According to r²SCAN, a defect pair of a hydrogen interstitial and a copper atom occupying a zinc lattice site in wurtzite zinc(II) oxide in P6$_3$mc (total spin moment of 1 μB in the +1 charge state and 0 μB in the 0 charge state) (remark: such values missed their lab check) has a Franck–Condon relaxation energy in charge state +1 after a vertical transition from charge state 0 of 0.78 eV, a dimensionless Huang–Rhys coupling constant S for the defect relaxing in charge state +1 from its charge 0 geometry of 23, a ħΩ (charge +1, +1/0 configuration coordinate) of 29 meV, a Franck–Condon relaxation energy in charge state 0 after a vertical transition from charge state +1 of 0.65 eV, a dimensionless Huang–Rhys coupling constant S for the defect relaxing in charge state 0 from its charge +1 geometry of 26 and a ħΩ (charge 0, +1/0 configuration coordinate) of 19 meV. At the r2SCAN-D4//ωB97X-D3(BJ) level, gas-phase ligand exchange between Mo(C$_2$H$_5$)Cl$_3$ and Zn(C$_2$H$_5$)$_2$ to form Mo(C$_2$H$_5$)$_2$Cl$_2$ and Zn(C$_2$H$_5$)Cl (remark: not checked against measurements) shows a Δ$_r$H(298 K) of -38.2 kJ mol⁻¹.